Crystal; Space group; Method; Remark; Formation energy [eV/atom]
Li2VSbO6; P4/m; GGA-PBE; -; -1.8
Sn3ZnO4; Pmm2; r2SCAN+rVV10; doubtful: it includes the strain energy of another functional's geometry; -1.4
MgB2ZrO6; R-3; MACE-MPA-0 (machine-learned potential); -; -2.9
La2CoO4; I4/mmm; GGA-PBEsol; -; -2.7